{"compound": "alpha-molybdenum trichloride", "system": "biaxial ε∥ = -2.4%, (001) plane", "method": "HSE06@PBE", "magnetic moment [μB/atom]": 0.00}
{"compound": "Sr4V3O10", "space_group": "I4/mmm", "system": "+0.5% biaxial strain in the (001) plane", "method": "DFT (PBE)", "density of states within about 0.4 eV of the Fermi level [states/eV per atom]": 0.336, "spin polarisation near the Fermi level [%]": 23.42, "largest spin moment on one atom [μB]": 0.417, "energy relative to the unstrained cell [meV/atom]": 0.529, "mean in-plane stress, positive in tension [GPa]": 1.219}
{"compound": "Mo3Co", "space_group": "Pm-3n", "method": "DFT (PBEsol)", "volume [Å³/atom]": 14.1}
{"compound": "zinc blende ZnSe", "system": "uniaxial strain ∥ [111]: +2%, transverse dimensions constant", "method": "RPBE", "energy relative to the unstrained cell [meV/atom]": 2.774, "uniaxial stress, positive in tension [GPa]": 1.837}